| Compound | Symmetry | Case | Method | Remark | Result |
|---|---|---|---|---|---|
| wurtzite gallium nitride | - | pair made of nitrogen-site fluorine and nitrogen-site arsenic (FN–AsN), charge state +2 | DFT (r2SCAN) | such values missed their lab check, which had only other elements | initial-state chemical shift of the gallium 2p binding energy for one atom 1.6 Å from the centre of the defect, referenced to the perfect lattice 1.68 eV; initial-state chemical shift of the gallium 2p binding energy for one atom 2.4 Å from the centre of the defect, referenced to the perfect lattice 0.96 eV; initial-state chemical shift of the gallium 2p binding energy for one atom 2.6 Å from the centre of the defect, referenced to the perfect lattice 1.54 eV; initial-state chemical shift of the gallium 2p binding energy for one atom 2.7 Å from the centre of the defect, referenced to the perfect lattice 1.56 eV; initial-state Ga 2p BE shift vs. the perfect crystal (avg. of 2 atoms, 3.5 Å from defect center) 0.72 eV; initial-state chemical shift of the gallium 2p binding energy for one atom 3.6 Å from the centre of the defect, referenced to the perfect lattice 1.45 eV |
| β-Ga2O3 | C2/m | Mg on Ga's site next to interstitial H, charge 0, on the Ga site with 6 O at 1.94 to 2.07 Å | DFT (r2SCAN) | such values missed their lab check, which had only other elements | initial-state chemical shift of the gallium 2p binding energy for one atom 2.4 Å from the centre of the defect, referenced to the perfect lattice 0.22 eV; initial-state chemical shift of the gallium 2p binding energy for one atom 2.6 Å from the centre of the defect, referenced to the perfect lattice 0.43 eV; initial-state chemical shift of the gallium 2p binding energy for one atom 3.4 Å from the centre of the defect, referenced to the perfect lattice 0.14 eV; initial-state chemical shift of the gallium 2p binding energy for one atom 3.8 Å from the centre of the defect, referenced to the perfect lattice 0.12 eV; initial-state chemical shift of the gallium 2p binding energy for one atom 4.1 Å from the centre of the defect, referenced to the perfect lattice -0.23 eV |